{"formula": "amorphous InGaZnO₄ quenched at 270 K/ps", "case": "O atom (bonded to 1 In and 1 Ga; to 1 In and 2 Ga without the defect; 2.62 Å from the defect) at an O vacancy (charge +2; the missing O was bonded to 2 In and 1 Ga; nearest metals In at 2.6 Å, In at 2.6 Å, Zn at 2.8 Å, In at 2.9 Å and Ga at 3.1 Å)", "xc": "r2SCAN meta-GGA", "remark": "not checked against measurements; a learned potential made the glass; without the cell's charged background, about 0.2 eV higher per unit of positive charge; with the core hole its sign may differ", "initial-state contribution to the O 1s binding energy shift from the average over O atoms in the defect-free film [eV]": -0.35, "initial-state oxygen 1s core-electron binding energy minus that of the same atom without the defect [eV]": -0.28}